HfZrO4 (space group Pc), Sr on Hf's site next to a vacancy of O, polar orthorhombic phase, Hf and Zr in alternate (001) planes, charge -1, spin 1/2, on the O site with 2 Hf and 1 Zr at a mean 2.11 Å, about C1 symmetry, nucleus: O with 2 Hf at 2.03 to 2.23 Å and 1 Zr at 2.15 Å, 4.03 Å from the atom with the most spin | PBEsol on HSE06 geometries | isotropic hyperfine parameter a for ¹⁷O: -6.06 MHz | A_dip(¹⁷O) (A∥ = A_iso + 2A_dip): -1.60 MHz | ¹⁷O quadrupolar coupling constant CQ: 1.43 MHz | spin density integrated over the atom's Voronoi cell: 0.033 electrons
m-ZrO2, Ca_Zr–Ta_Zr complex, charge 0, spin 1/2, about C1 symmetry, nucleus: O with 2 Zr at 2.13 to 2.22 Å and 1 Ca at 2.28 Å, with the most spin | DD-PBE0 on HSE06 geometries (remark: this charge is never the stable one) | isotropic hyperfine parameter a for ¹⁷O: -37.5 MHz | A_dip(¹⁷O) (A∥ = A_iso + 2A_dip): -122 MHz | ¹⁷O quadrupolar coupling constant CQ: -14.8 MHz | spin density integrated over the atom's Voronoi cell: 0.830 electrons